thortveitite-type scandium digermanate, at 3 GPa by HSE06 → photon energy at which the absorption coefficient reaches 10 μm⁻¹ 7.016 eV, R at 589 nm 7.884 %, 589 nm refractive index 1.781, k at 589 nm 0.000, 193 nm refractive index 2.157, k at 193 nm 0.001; vs observed: Sc2Ge2O7 (C2/m) at ambient pressure: refractive index = 1.847
L12 AgCu3 in Pm-3m by r2SCAN → Hill-averaged shear modulus G_H 47.64 GPa, Young's modulus E in the Hill approximation 128.6 GPa, elastic stiffness c11 176.2 GPa, elastic stiffness c12 126.0 GPa, elastic stiffness c44 73.12 GPa, Hill-averaged Poisson ratio 0.350
Nb3CrC2N2 in P3m1, spin-polarized, FM by PBEsol → magnetization M 0.2 μ_B/atom
IrGa2Al6 in P-62m by SCAN (remark: doubtful: it includes the strain energy of another functional's geometry) → ΔH_f -0.4 eV/atom
CrHgO2 in R-3m, ↑↑↓↓ by r2SCAN → magnetization M 0.0 μ_B/atom
rock-salt tin monoarsenide in Fm-3m by LDA → D(E) averaged from about 0.2 eV below to about 0.2 eV above E_F 0.306 states/eV per atom, average Fermi velocity 15.31 10⁵ m/s
NbTi2O6 in P-31m by r2SCAN → D(E) averaged from about 0.2 eV below to about 0.2 eV above E_F 0.505 states/eV per atom, degree of spin polarisation around E_F 79.03 %, max. atomic spin moment m_s 0.325 Bohr magnetons
SnBrI in Pnma by vdW-DF2 → atomic volume 40 Å^3/atom
Pb3S2Te in C2/m, Immm ordered phase by PBEsol → energy relative to the ordered C2/c structure 4.684 meV/atom
Ga4Al3Sb2As5 in R3m by r2SCAN (remark: doubtful: the gap is so narrow that the bands may be inverted) → harmonic mean of the directional hole effective masses 0.186 m0
Rb2NbBr2I4 in I4/mmm by SevenNet-l3i5 (machine-learned potential) → atomic volume 41 Å^3/atom
Hf6VCrMn8 in I4/mmm by PBEsol (remark: doubtful) → atomic volume 14 Å^3/atom